Calculated properties

crystal; case; functional; remark; quadrupole coupling C_Q of ¹¹⁵In [MHz]; field-gradient asymmetry η
amorphous InGaZnO4 of low density (5.53 g/cm³); "In atom (bonded to 5 O; 2.70 Å from the defect) at interstitial H (charge -1; as a hydroxyl; nearest metals Ga at 2.4 Å, In at 2.6 Å, In at 2.7 Å, Ga at 2.7 Å and Ga at 2.9 Å)"; r²SCAN; "such values missed their lab check, which had only other elements; a learned potential made the glass; metals trap two of the electrons, and in HSE06 such forms are almost never as stable as charge +1"; 197; 0.51